- Sr2MnPdO6 (space group R-3): r²SCAN+U square root of the c-axis mean-square displacement (MSD) of Sr at 298 K 0.077 Å, Sr RMS displacement ⊥ c at 298 K 0.077 Å, square root of the c-axis mean-square displacement (MSD) of Mn at 298 K 0.056 Å, Mn RMS displacement ⊥ c at 298 K 0.057 Å, square root of the c-axis mean-square displacement (MSD) of Pd at 298 K 0.050 Å, Pd RMS displacement ⊥ c at 298 K 0.049 Å